chalcopyrite AgAlS2 [I-42d], Ti substituting for Ag, 1 in 10 by GGA-PBEsol => total magnetic moment per cell 2.926 μ_B, largest single-site spin moment (m_max) 1.613 μ_B
VOF [#92], neutral vacancy on the vanadium sublattice (v_{V}), 24-atom cell by r2SCAN meta-GGA => total magnetic moment per cell 11 μ_B, largest single-site spin moment (m_max) 1.589 μ_B
NiCuC4N4, neutral vacancy on the C sublattice (VC) in a sheet, 20-atom cell by optB88-vdW => total magnetic moment per cell 2 μ_B, largest single-site spin moment (m_max) 0.609 μ_B
Y2MnSe4 [#141], S on the Se site (SSe), 1 in 16 by AM05 => total magnetic moment per cell 20 μ_B, largest single-site spin moment (m_max) 4.456 μ_B
CrVP2O8F2 [#2], neutral Cr self-interstitial (Cr_{i}), 28-atom cell by GGA-PBEsol => total magnetic moment per cell 12 μ_B, largest single-site spin moment (m_max) 2.595 μ_B
wolframite-type InVO4, Sc on the vanadium site (Sc_{V}), 1 in 4 by r2SCAN-L => total magnetic moment per cell 0.000 μ_B, largest single-site spin moment (m_max) 0.478 μ_B
LuTaO4 [P2/c], P substituting for O (4-fold site), 1 in 16 by Hartree-Fock => total magnetic moment per cell 1 μ_B, largest single-site spin moment (m_max) 0.576 μ_B
wolframite-type ScTaO4, Cd on the Sc site (CdSc), 1 in 4 by DD-PBE0 => total magnetic moment per cell 1 μ_B, largest single-site spin moment (m_max) 0.223 μ_B